First-principles data

Within r2SCAN, tetragonal ordered CoIn0.2Ga0.8 [P4/mmm] is found to have a 4s orbital population per Ga atom (occupied states) of 1.1, a centroid of the occupied Ga 4s PDOS (E_F = 0) of -7.78 eV, a 4p orbital population per Ga atom (occupied states) of 2.4 and a centroid of the occupied Ga 4p PDOS (E_F = 0) of -4.62 eV.
Within r²SCAN+rVV10, monoclinic NICl [P21/c] is found to have a 2p orbital population per N atom (occupied states) of 3.0, an occupied N 2p band center relative to the valence band maximum of -5.30 eV, a 5p orbital population per I atom (occupied states) of 4.6, an occupied I 5p band center relative to the valence band maximum of -1.47 eV, a 3p orbital population per Cl atom (occupied states) of 5.1 and an occupied Cl 3p band center relative to the valence band maximum of -3.22 eV.
hexagonal EuMg2Cu9 [P63/mmc] was studied in r2SCAN, where its 5d orbital population per Eu atom (occupied states) equals 2.3, its centroid of the occupied Eu 5d PDOS (E_F = 0) equals -3.25 eV, its 4f orbital population per Eu atom (occupied states) equals 6.8, its centroid of the occupied Eu 4f PDOS (E_F = 0) equals -0.42 eV, its 3d orbital population per Cu atom (occupied states) equals 9.8 and its centroid of the occupied Cu 3d PDOS (E_F = 0) equals -3.20 eV.
Within r2SCAN, cubic Cs2HgZnF6 [Fm-3m] is found to have a 5p orbital population per Cs atom (occupied states) of 6.0, an occupied Cs 5p band center relative to the valence band maximum of -5.34 eV, a 5d orbital population per Hg atom (occupied states) of 9.9, an occupied Hg 5d band center relative to the valence band maximum of -4.34 eV, a 3d orbital population per Zn atom (occupied states) of 9.9 and an occupied Zn 3d band center relative to the valence band maximum of -3.40 eV.
hexagonal NbNiSn [P63/mmc] was studied in r2SCAN, where its 5p orbital population per Sn atom (occupied states) equals 3.0 and its centroid of the occupied Sn 5p PDOS (E_F = 0) equals -3.87 eV.
Ba2Pd6InAs [R-3m] was studied in r2SCAN, where its 5p orbital population per Ba atom (occupied states) equals 6.0, its centroid of the occupied Ba 5p PDOS (E_F = 0) equals -13.67 eV, its 4d orbital population per Pd atom (occupied states) equals 9.5, its centroid of the occupied Pd 4d PDOS (E_F = 0) equals -2.48 eV, its 5s orbital population per In atom (occupied states) equals 1.2 and its centroid of the occupied In 5s PDOS (E_F = 0) equals -6.04 eV.
orthorhombic HfMnFe [Imma] was studied in r2SCAN, where its 5d orbital population per Hf atom (occupied states) equals 3.2, its centroid of the occupied Hf 5d PDOS (E_F = 0) equals -1.99 eV, its 3d orbital population per Mn atom (occupied states) equals 5.8, its centroid of the occupied Mn 3d PDOS (E_F = 0) equals -1.80 eV, its 3d orbital population per Fe atom (occupied states) equals 6.8 and its centroid of the occupied Fe 3d PDOS (E_F = 0) equals -1.93 eV.
Within r²SCAN+rVV10, monoclinic nitryl hexafluoroarsenate ((NO2)AsF6) [C2/m] is found to have a 4s orbital population per As atom (occupied states) of 0.6, an occupied As 4s band center relative to the valence band maximum of -8.27 eV, a 4p orbital population per As atom (occupied states) of 0.9, an occupied As 4p band center relative to the valence band maximum of -4.56 eV, a 2p orbital population per N atom (occupied states) of 2.2 and an occupied N 2p band center relative to the valence band maximum of -9.54 eV.
monoclinic NiPd3Ge4 [Pm] was studied in r2SCAN, where its 3d orbital population per Ni atom (occupied states) equals 8.9, its centroid of the occupied Ni 3d PDOS (E_F = 0) equals -2.37 eV, its 4d orbital population per Pd atom (occupied states) equals 9.2, its centroid of the occupied Pd 4d PDOS (E_F = 0) equals -4.08 eV, its 4s orbital population per Ge atom (occupied states) equals 1.5 and its centroid of the occupied Ge 4s PDOS (E_F = 0) equals -9.00 eV.
Within r²SCAN+rVV10, triclinic Cd(PF6)Cl [P1] is found to have a 4d orbital population per Cd atom (occupied states) of 10, an occupied Cd 4d band center relative to the valence band maximum of -6.39 eV, a 3p orbital population per P atom (occupied states) of 0.8, an occupied P 3p band center relative to the valence band maximum of -7.13 eV, a 3p orbital population per Cl atom (occupied states) of 5.6 and an occupied Cl 3p band center relative to the valence band maximum of -0.60 eV.
Within r²SCAN+rVV10, UHCl2 [P63/mmc] is found to have a 3p orbital population per Cl atom (occupied states) of 5.3 and an occupied Cl 3p band center relative to the valence band maximum of -5.21 eV.
Within r2SCAN, PdPt14As [Amm2] is found to have a 4p orbital population per As atom (occupied states) of 3.2 and a centroid of the occupied As 4p PDOS (E_F = 0) of -5.47 eV.
tetragonal Sc5Ni4Cu [P4/mmm] was studied in r2SCAN, where its 3d orbital population per Sc atom (occupied states) equals 2.0, its centroid of the occupied Sc 3d PDOS (E_F = 0) equals -2.17 eV, its 3d orbital population per Ni atom (occupied states) equals 8.9, its centroid of the occupied Ni 3d PDOS (E_F = 0) equals -2.15 eV, its 3d orbital population per Cu atom (occupied states) equals 9.7 and its centroid of the occupied Cu 3d PDOS (E_F = 0) equals -3.35 eV.
monoclinic Ba8IrAg2Au [P2/m] was studied in r2SCAN, where its 5p orbital population per Ba atom (occupied states) equals 6.0, its centroid of the occupied Ba 5p PDOS (E_F = 0) equals -14.48 eV, its 5d orbital population per Ir atom (occupied states) equals 8.9, its centroid of the occupied Ir 5d PDOS (E_F = 0) equals -2.01 eV, its 4d orbital population per Ag atom (occupied states) equals 9.9 and its centroid of the occupied Ag 4d PDOS (E_F = 0) equals -5.19 eV.
Within r2SCAN, CaNi6Al12 [R-3m] is found to have a 3d orbital population per Ni atom (occupied states) of 8.9, a centroid of the occupied Ni 3d PDOS (E_F = 0) of -2.68 eV, a 3p orbital population per Al atom (occupied states) of 2.3 and a centroid of the occupied Al 3p PDOS (E_F = 0) of -3.99 eV.
La2AgAlTe5 [Cmc21] was studied in r²SCAN+rVV10, where its 4d orbital population per Ag atom (occupied states) equals 9.9, its occupied Ag 4d band center relative to the valence band maximum equals -3.66 eV, its 5d orbital population per La atom (occupied states) equals 1.9, its 4f orbital population per La atom (occupied states) equals 0.2, its occupied La 4f band center relative to the valence band maximum equals -1.38 eV and its 3p orbital population per Al atom (occupied states) equals 1.9.
Within r2SCAN, tetragonal BaPd4In4 [I4/m] is found to have a 5p orbital population per Ba atom (occupied states) of 6.0, a centroid of the occupied Ba 5p PDOS (E_F = 0) of -14.23 eV, a 4d orbital population per Pd atom (occupied states) of 9.4, a centroid of the occupied Pd 4d PDOS (E_F = 0) of -2.81 eV, a 5s orbital population per In atom (occupied states) of 1.1 and a centroid of the occupied In 5s PDOS (E_F = 0) of -5.64 eV.
Sr2Pd4AgIn3 [P-4m2] was studied in r2SCAN, where its 4d orbital population per Pd atom (occupied states) equals 9.5, its centroid of the occupied Pd 4d PDOS (E_F = 0) equals -2.91 eV, its 4d orbital population per Ag atom (occupied states) equals 9.9, its centroid of the occupied Ag 4d PDOS (E_F = 0) equals -4.68 eV, its 5s orbital population per In atom (occupied states) equals 1.4 and its centroid of the occupied In 5s PDOS (E_F = 0) equals -5.72 eV.
Within r²SCAN+rVV10, CuC4N10H10Br2 [P-1] is found to have a 3d orbital population per Cu atom (occupied states) of 9.4, an occupied Cu 3d band center relative to the valence band maximum of -2.23 eV, a 2p orbital population per C atom (occupied states) of 2.6, an occupied C 2p band center relative to the valence band maximum of -5.93 eV, a 2p orbital population per N atom (occupied states) of 3.4 and an occupied N 2p band center relative to the valence band maximum of -5.45 eV.
Within r2SCAN, Ba2Sr3CaMg2Si4O16 [Pm] is found to have a 5p orbital population per Ba atom (occupied states) of 5.9, an occupied Ba 5p band center relative to the valence band maximum of -10.14 eV, a 3p orbital population per Si atom (occupied states) of 0.9, an occupied Si 3p band center relative to the valence band maximum of -3.55 eV, a 2p orbital population per O atom (occupied states) of 5.3 and an occupied O 2p band center relative to the valence band maximum of -2.06 eV.
monoclinic KAcW2O8 [C2/m] was studied in r2SCAN, where its 3p orbital population per K atom (occupied states) equals 6.0, its occupied K 3p band center relative to the valence band maximum equals -11.28 eV, its 6d orbital population per Ac atom (occupied states) equals 1.0, its occupied Ac 6d band center relative to the valence band maximum equals -2.84 eV, its 5f orbital population per Ac atom (occupied states) equals 0.4 and its occupied Ac 5f band center relative to the valence band maximum equals -2.16 eV.
orthorhombic LuCm3V4O16 [C222] was studied in r2SCAN, where its 5d orbital population per Lu atom (occupied states) equals 1.1, its occupied Lu 5d band center relative to the valence band maximum equals -3.36 eV, its 4f orbital population per Lu atom (occupied states) equals 14, its occupied Lu 4f band center relative to the valence band maximum equals -2.49 eV, its occupation number n_6d per Cm atom equals 1.1 and its ε_6d − E_VBM (Cm, occupied states) equals -3.36 eV.
Within r²SCAN+U, trigonal TlCrPuO6 [P-31c] is found to have a 6s orbital population per Tl atom (occupied states) of 0.8, an occupied Tl 6s band center relative to the valence band maximum of -6.24 eV, a 6p orbital population per Tl atom (occupied states) of 0.6, an occupied Tl 6p band center relative to the valence band maximum of -4.26 eV, a 3d orbital population per Cr atom (occupied states) of 4.1 and an occupied Cr 3d band center relative to the valence band maximum of -2.52 eV.
tetragonal La4Mg3Ni [P4/mmm] was studied in r2SCAN, where its 5d orbital population per La atom (occupied states) equals 2.6, its centroid of the occupied La 5d PDOS (E_F = 0) equals -1.35 eV, its 4f orbital population per La atom (occupied states) equals 0.1, its centroid of the occupied La 4f PDOS (E_F = 0) equals -0.91 eV, its 3d orbital population per Ni atom (occupied states) equals 8.8 and its centroid of the occupied Ni 3d PDOS (E_F = 0) equals -1.63 eV.